| formula | case | theory | remark | electronic energy of reaction [eV] | Δ_rG at 200 °C, p_i = 1 bar for every gas [eV] | Δ_rG at 300 °C, p_i = 1 bar for every gas [eV] | Δ_rG at 400 °C, p_i = 1 bar for every gas [eV] |
|---|---|---|---|---|---|---|---|
| the reaction Cu(P(CH3)3)(acac)(g) + 3 Al(C2H5)3(g) → CuAl2(s) + Al(C2H5)2(acac)(g) + P(CH3)3(g) + 7 C2H4(g) + 7/2 H2(g) | acac: acetylacetonate | rev-vdW-DF2 | this method missed its lab check, putting depositions too far uphill | 3.34 | -2.68 | -3.72 | -4.76 |
| reaction RhCl(PF3)2(g) + O2(g) → Rh(s) + 2 POF3(g) + 1/2 Cl2(g) | - | RPBE//rev-vdW-DF2 | this method missed its lab check, putting depositions too far uphill | -4.15 | -4.24 | -4.26 | -4.27 |
| reaction MoCl5(g) + 2 SiCl4(g) + 13/2 H2(g) → MoSi2(s) + 13 HCl(g) | - | RPBE//rev-vdW-DF2 | this method missed its lab check, putting depositions too far uphill | 4.59 | 2.05 | 1.51 | 0.98 |
| reaction IrCl(CO)3(g) + 1/6 B2H6(g) → Ir(s) + 1/3 BCl3(g) + 3 CO(g) + 1/2 H2(g) | - | optB88-vdW//rev-vdW-DF2 | this method missed its lab check, putting depositions too far uphill | 1.49 | -0.40 | -0.74 | -1.09 |
| Mo deposition reaction MoO2I2(g) + 3/2 HCHO(g) → Mo(s) + 3/2 CO2(g) + 1/2 H2O(g) + 2 HI(g) | - | r2SCAN+rVV10//rev-vdW-DF2 | this method missed its lab check, putting depositions too far uphill | -0.02 | -0.89 | -1.05 | -1.21 |
| the reaction Ru(s) + SiH4(g) → RuSi(s) + 2 H2(g) | - | rev-vdW-DF2 | not checked against measurements | -1.39 | -1.91 | -2.01 | -2.11 |
| reaction 1/2 [RuF5]2(g) + 5/2 HCOOH(g) → Ru(s) + 5/2 CO2(g) + 5 HF(g) | - | r2SCAN+rVV10//rev-vdW-DF2 | this method missed its lab check, putting depositions too far uphill | -2.78 | -5.80 | -6.38 | -6.97 |
| the reaction Ti(N(CH3)2)2Cl2(g) + 3 SiH3N(CH3)2(g) → TiSi2(s) + 5 CH3NCH2(g) + SiCl2(g) + 7 H2(g) | - | r2SCAN+rVV10//rev-vdW-DF2 | this method missed its lab check, putting depositions too far uphill | 9.63 | 3.04 | 1.90 | 0.75 |
| the reaction 2 WO2Cl2(g) → W(s) + WOCl4(g) + 3/2 O2(g) | - | r2SCAN+rVV10//rev-vdW-DF2 | this method missed its lab check, putting depositions too far uphill | 7.35 | 7.13 | 7.09 | 7.05 |
| reaction 82/3 CuAl2(s) + [Cu(iPr-amd)]2(g) → 16/3 Al4C3(s) + 88/3 CuAl(s) + 4 AlN(s) + 17 H2(g) | iPr-amd: N,N'-diisopropylacetamidinate | optB88-vdW//rev-vdW-DF2 | this method missed its lab check, putting depositions too far uphill | -18.00 | -29.10 | -30.56 | -32.05 |
| reaction 1/2 [Ta(CH3O)5]2(g) + 8 AlH3(N(CH3)3)(g) → Al3Ta(s) + 5 AlH2(CH3O)(g) + 8 N(CH3)3(g) + 7 H2(g) | - | optB88-vdW//rev-vdW-DF2 | this method missed its lab check, putting depositions too far uphill | 4.89 | -3.43 | -5.01 | -6.59 |
| reaction 5 TaF5(g) + 37/4 SiHCl3(g) + 37/4 H2(g) → Ta5Si3(s) + 25/4 SiF4(g) + 111/4 HCl(g) | - | optB88-vdW//rev-vdW-DF2 | this method missed its lab check, putting depositions too far uphill | 13.51 | 7.47 | 6.21 | 4.97 |